First-principles data

[PET-MAD-S 1.6 (machine-learned potential)] In₆AlP₇ (I-4m2, #119): C44 = 43.43 GPa, Poisson's ratio from the Hill-averaged bulk and shear moduli = 0.292, empirical Vickers hardness estimate = 4.855 GPa, isotropic aggregate V_P = 4.963 km s⁻¹, polycrystalline shear wave velocity = 2.691 km s⁻¹, θ_D from elastic constants = 306.1 K
[PET-OMat-S (machine-learned potential)] CdCo3Al2 (P4/mmm): C44 = 109.0 GPa, Poisson's ratio from the Hill-averaged bulk and shear moduli = 0.256, isotropic aggregate V_P = 5.914 km s⁻¹, polycrystalline shear wave velocity = 3.386 km s⁻¹, θ_D from elastic constants = 479.1 K
[PET-OMat-S (machine-learned potential)] V₄ZnAlC₂ (P-6m2, #187): C44 = 113.7 GPa, Poisson's ratio from the Hill-averaged bulk and shear moduli = 0.220, isotropic aggregate V_P = 7.325 km s⁻¹, polycrystalline shear wave velocity = 4.389 km s⁻¹, θ_D from elastic constants = 631.0 K
[GGA-PBEsol] CoAl₂ (Fm-3m, #225): C44 = 49.09 GPa, Poisson's ratio from the Hill-averaged bulk and shear moduli = 0.315, isotropic aggregate V_P = 6.775 km s⁻¹, polycrystalline shear wave velocity = 3.521 km s⁻¹, θ_D from elastic constants = 479.2 K
[SevenNet-l3i5 (machine-learned potential)] Ba₃In₄O₉ (R32, #155): C44 = 24.93 GPa, Poisson's ratio from the Hill-averaged bulk and shear moduli = 0.325, isotropic aggregate V_P = 4.930 km s⁻¹, polycrystalline shear wave velocity = 2.513 km s⁻¹, θ_D from elastic constants = 331.9 K
[PET-OMat-S (machine-learned potential)] Ti₂AgNiAl₂ (P-6m2, #187): C44 = 38.93 GPa, Poisson's ratio from the Hill-averaged bulk and shear moduli = 0.317, isotropic aggregate V_P = 5.721 km s⁻¹, polycrystalline shear wave velocity = 2.959 km s⁻¹, θ_D from elastic constants = 397.2 K
[MACE-MPA-0+D3(BJ) (machine-learned potential)] Te₂As₂Se (R-3m, #166): C44 = 11.00 GPa, Poisson's ratio from the Hill-averaged bulk and shear moduli = 0.298
[PET-OMAD-S (machine-learned potential)] CaLiSn (I4/mmm, #139): C44 = 17.88 GPa, Poisson's ratio from the Hill-averaged bulk and shear moduli = 0.256, isotropic aggregate V_P = 4.005 km s⁻¹, polycrystalline shear wave velocity = 2.293 km s⁻¹, θ_D from elastic constants = 259.1 K